Simulation summary

[rev-vdW-DF2] CHCHCHCCH surface species on a NiAl(100) slab with aluminum termination: d_min(C–Al), adsorbate C to surface Al = 2.09 Å, longest C–H bond in the adsorbed species = 1.11 Å, r_max(C–C), adsorbate-internal bonds = 1.48 Å
[LAK on r2SCAN geometries] amorphous indium gallium zinc oxide with an atomic ratio of In:Ga:Zn = 2:1:2, H atom (neighbours Zn at 1.70 Å (which has 4 O), Zn at 1.83 Å (4 O); nearest O at 2.54 and 2.61 Å) at interstitial H (charge -1; as H on metal; nearest metals Zn at 1.7 Å, Zn at 1.8 Å, In at 3.0 Å, Ga at 3.0 Å and In at 3.2 Å) (remark: such values missed their lab check, which had only other elements; a learned potential made the glass; usually not the lowest form at this charge): C_Q(²H) = 0.059 MHz, asymmetry parameter η of the electric field gradient tensor = 0.07
[HSE06+rVV10 on r2SCAN+rVV10 geometries] single Zn atom on free-standing monolayer 1H-MoTe₂ with a single Mo vacancy (remark: not checked against measurements): Eb for penetration through the sheet, from the most stable site = 2.34 eV
[HSE06 on r2SCAN geometries] amorphous indium gallium zinc oxide with an atomic ratio of In:Ga:Zn = 1:4:1, O atom (bonded to 1 In and 2 Ga; 2.98 Å from the defect) at an O vacancy (charge +2; the missing O was bonded to 2 Ga and 1 Zn; nearest metals Ga at 1.9 Å, Zn at 2.1 Å, Ga at 2.6 Å, Ga at 3.4 Å and Ga at 3.4 Å) (remark: such values missed their lab check; a learned potential made the glass; includes a lasting rearrangement of the glass): ¹⁷O quadrupole coupling C_Q (eQV_zz/h) = 4.98 MHz
[rev-vdW-DF2] the reaction HfHCpN* → HfHN* + (Cp)* on Hf/N-terminated HfN(100) (remark: DFT didn't follow the whole path): breaking Hf-C bond distance at the TS = 2.50 Å, magnitude of the TS imaginary frequency with the slab atoms held fixed = 80 cm⁻¹, net Bader charge of the adsorbate at the transition state = -1.03 e, ΔZPE‡ (forward) = -0.09 eV
[r2SCAN] alpha-quartz SiO₂ (P3₂21), Si vacancy adjacent to a P dopant on a Si site, spin-polarized, total moment 1 μB at charge state 0 and 0 μB at charge state -1, not the lowest-energy structure but a metastable one at charge state 0 (remark: other motions may carry the capture; one vibration describes it poorly; such barriers missed their lab check, and real ones can be far lower): Marcus activation energy for hole capture by the defect in charge state -1 = 0.02 eV
[HISS] Ge dangling bond (backed by three O) with added O near the interface of GeO2 on Ge(001), depth in a-GeO₂ = 3.6 Å, relative to interface 2 (remark: one site in one model; the site was built around H, so may be tight; a lower structure may be missing; the passivant also bonds to other atoms; its rebonding leaves an atom further out short of a bond; not checked against measurements): energy released on binding a free O atom, with the defect in charge state -1 both before and after = 5.29 eV, energy gained on binding a free oxygen atom when the Fermi level lies at the conduction band minimum of germanium = 5.29 eV
[PBEsol] 3C-SiC (F4̄3m), Pb dopant on a C site, q = +3, spin state 2S = 3 (remark: its small supercell probably lowers the symmetry; from a small supercell, whose images affect the defect strongly): on-site spring constant k_min of lead in the most compliant direction = 15.9 eV/Å², middle eigenvalue of the on-site force-constant matrix of Pb = 15.9 eV/Å², on-site spring constant k_max of lead in the direction of greatest stiffness = 16.0 eV/Å²
[r2SCAN+rVV10] CF₂ on H-covered Co(0001) (θ_H = 1 ML, fcc hollows), not dissociated, surface concentration 1.19E14 cm-2 (remark: at best metastable, as a reacted form is lower in r2SCAN+rVV10): d_min(C_ads-Co_surf) = 1.92 Å, largest-magnitude change in C-F bond length on adsorption (signed) = 0.058 Å
[RPBE on r2SCAN geometries] Ta (Im3̄m), Hf impurity (remark: the same calculation in r2SCAN missed its lab check on differences between solutes): equilibrium activation enthalpy of vacancy-assisted diffusion, with its most stable site as the zero of energy = 3.27 eV
[ωB97X-D3(BJ)] the gas-phase oxidative addition Ir(MeCp) + H2S → IrH(MeCp)(SH): transition-state entropy relative to the separated reactants at 298 K and 1 bar for the triplet pathway = -151.7 J/(mol K), change in zero-point energy on going from the free reactants to the triplet transition state = 5.7 kJ/mol
[HSE06 on r2SCAN geometries] amorphous In-Ga mixed oxide with a molar In-to-Ga ratio of 3:1, In atom (bonded to 6 O; 3.38 Å from the defect) at an O vacancy with one H 3.2 Å away (charge -1; as H on metal; the missing O was bonded to 4 In; the metals nearest to the vacant site are In at 1.8 Å, In at 1.8 Å, In at 2.4 Å, In at 3.8 Å and In at 3.8 Å) (remark: such values missed their lab check, which had only other elements; a learned potential made the glass; metals trap two of the electrons, and in HSE06 such forms are almost never as stable as charge +1): ¹¹⁵In quadrupolar coupling constant C_Q = -268 MHz
[r2SCAN] interstitial Ga in amorphous Ta₂O₅, charge state +1, averaged over the lowest-energy site in each cell (remark: this method missed its lab check; a learned potential made the glass): shortest interatomic distance from Ga = 2.02 Å
[r2SCAN + T-matrix and Boltzmann transport] alpha-Al₂O₃, interstitial Cu atom, q = +2, S = 1/2, n_def = 1 × 10²⁰ cm⁻³, no scattering by free electrons or holes (remark: this method missed its lab check on dopants that give free carriers; the defect's scattering is probably a little low; leaves out scattering by the defect's spin or reorientation): average rate of phonon scattering by defects at 2 THz from bond-stiffness changes alone = 35 ns⁻¹, average rate of phonon scattering by defects at 3 THz from bond-stiffness changes alone = 340 ns⁻¹, average rate of phonon scattering by defects at 4 THz from bond-stiffness changes alone = 190 ns⁻¹, average rate of phonon scattering by defects at 6 THz from bond-stiffness changes alone = 150 ns⁻¹, average rate of phonon scattering by defects at 8 THz from bond-stiffness changes alone = 200 ns⁻¹, average rate of phonon scattering by defects at 12 THz from bond-stiffness changes alone = 190 ns⁻¹
[r2SCAN (VASP)] As1 B1 (F4̄3m), substitutional As solute on the B site at a coherent (111) twin boundary, rotation-type twin, total supercell charge 0: Bader charge on As at the site closest to the fault plane = 0.0 e, nearest-neighbor As–As distance at the site closest to the fault plane = 2.415 Å, As off-site displacement (site nearest the fault plane) = 0.03 Å, Q_Bader(As), far from the fault = 0.0 e, shortest arsenic–arsenic interatomic distance well away from the fault = 2.419 Å, distance of the As atom from its ideal site in the bulk-like region far from the fault = 0.01 Å
[RPBE//rev-vdW-DF2] the reaction cyclo[C(CH3)(Si)CHCHCHCH]* → (MeCp)* + Si* on Sc/Si-terminated ScSi(010) (axes c < a < b): transition-state energy relative to the adsorbed reactant = 0.21 eV